Simulation summary

1. reaction Ir(C2H4)2(Cp)* + O* → Ir(cyclo[CCHCHCHCH])(C2H4)2* + OH* on Ir(111) precovered with 5.0 O per nm², 1.61 nm² cell: r²SCAN+rVV10//rev-vdW-DF2 (remark: the same calculation in rev-vdW-DF2 missed its lab check on clean surfaces' barriers; a lower path, on which other bonds change too, may exist) activation barrier with respect to the separately adsorbed reactants 0.65 eV